DFT results

orthorhombic Ca5Sn2Sb (space group Fmmm), indium at the tin position (InSn), 1 in every 8 substituted | hybrid DFT (HSE06) | electronic DOS in a window of about ±0.4 eV centered on the Fermi energy 0.286 states/eV per atom
ZrNbCN (space group P4mm) | r2SCAN+D3(BJ)-ATM (remark: doubtful: it includes the strain energy of another functional's geometry) | E_form -1.24 eV per atom
4H-silver iodide, free-standing 2D crystal, layer count 4 | HSE06+D3 | calculated E_g (direct) 2.740 eV | directional harmonic mean hole mass ⟨1/m_h*⟩⁻¹ 0.685 m0; vs expt.: bulk AgI (wurtzite, P63mc): band gap = 2.8 eV (300 K)
calcium chloride, (101)-oriented slab, ~14 Å thick | GW (G0W0 from r2SCAN) (remark: doubtful) | calculated E_g (direct) 8.666 eV
monoclinic Cd5Zn5S8Se2 (space group Cm), neutral vacancy on the selenium sublattice (VSe) (site 1 of 2), 40-atom simulation cell, with respect to the elemental phases | hybrid DFT (HSE06) (remark: doubtful: it includes the strain energy of another functional's geometry) | energy of formation 2.96 eV
tetragonal Th2NBiO (space group I-4m2) | DFT (PBEsol) | E_form -2.21 eV per atom
tetragonal calcium molybdate (space group P4/nbm) | rSCAN (remark: doubtful) | directional harmonic mean hole mass ⟨1/m_h*⟩⁻¹ 1.947 m0
Mg2Cd4Se3S2Te (space group Cm) | hybrid DFT (HSE06) | mixing energy relative to Mg2Cd4Se5Te and Mg2Cd4S5Te in the Cm structure -0.935 meV per atom
orthorhombic CoNiB(010) slab (space group Fdd2), film thickness 9.2 Å | hybrid DFT (HSE06) | electronic DOS in a window of about ±0.2 eV centered on the Fermi energy 0.407 states/eV per atom
orthorhombic Ba2MgBi2(110) slab (space group Cmc2_1), film thickness 19.2 Å | DFT-LDA | electron affinity 1.95 eV
orthorhombic IrCuB (space group Fdd2) | MS-PBEl (remark: doubtful: it includes the strain energy of another functional's geometry) | E_form -0.13 eV per atom
monoclinic Ba2BiTaO6 (space group C2/m), ruthenium at the tantalum position (RuTa), 1 in every 4 substituted | DFT (PBEsol) | net μ_spin per cell 3 μ_B | highest spin magnetic moment among all atomic sites 1.659 μ_B
Ba2MgAsSb (space group Cmc21), (100) surface, 9.5 Å film | hybrid DFT (HSE06) | electron affinity 2.58 eV
CoCu6 (space group R-3m) | MEAM (force field) | bulk modulus B_0 155 GPa
cubic V4SbSe8(001) slab (space group F-43m), film thickness 15.3 Å | hybrid DFT (HSE06) (remark: doubtful: it includes the strain energy of another functional's geometry) | surface energy 0.03 J/m²
LaZnGa3 (space group P21/m), (001) surface, 11.4 Å film | HISS | electronic DOS in a window of about ±0.2 eV centered on the Fermi energy 0.308 states/eV per atom